Simulation summary

crystal; symmetry; functional; remark; bulk over shear modulus; longitudinal sound speed [km/s]; transverse sound speed [km/s]; mean sound speed [km/s]; Debye temperature [K]; minimum lattice thermal conductivity [W/(m K)]
Ni4CuSi; C2/m; DFT (r2SCAN); metallic, and in good metals electrons carry most of the heat; 3.14; 5.97; 2.82; 3.18; 430; 1.3
Ca₂AuZn; No. 11; DFT (r2SCAN); metallic, and in good metals electrons carry most of the heat; 2.59; 3.43; 1.73; 1.94; 196; 0.44
La₄AuZn₃; No. 123; DFT (r2SCAN); metallic, and in good metals electrons carry most of the heat; 2.10; 3.45; 1.86; 2.08; 208; 0.45
Sn3As4; P-43m; r2SCAN+rVV10; -; 1.72; 3.76; 2.15; 2.39; 235; 0.49
LiBeN2H5F4; Pna21; DFT (r2SCAN); -; 2.18; 5.61; 2.99; 3.35; 491; 1.6
Sr₃Ir₂Ge₄; No. 12; DFT (r2SCAN); metallic, and in good metals electrons carry most of the heat; 1.88; 3.90; 2.17; 2.42; 253; 0.56
RbCd4AsP2; R-3m; r2SCAN+rVV10; -; 1.84; 3.78; 2.12; 2.36; 239; 0.52
LaMg₃Ir; No. 11; DFT (r2SCAN); metallic, and in good metals electrons carry most of the heat; 2.58; 3.70; 1.87; 2.10; 218; 0.51